Calculated properties

* the gas-phase reaction FeCpI(CO)2 → FeCp(CO)2 + I: PBE0-D3(BJ) Fe-I distance to the leaving ligand in the reactant 2.588 Å, total Wiberg-Mayer bond order to the leaving ligand 0.56, relaxed force constant of the bond that breaks 130 N/m, Bader charge on the leaving ligand in the reactant -0.41 e, electronic dissociation energy to unrelaxed fragments 234 kJ/mol